Simulation summary

Q: What does evGW0@r2SCAN give for CsIF6 (R-3) (+1% biaxial strain in the (10-10) plane)?
A: The theoretical smallest direct gap is 7.422 eV.

Task: estimate the HSE result for MgCdZn3S5 (R3m).
Answer: theoretical smallest direct gap 2.828 eV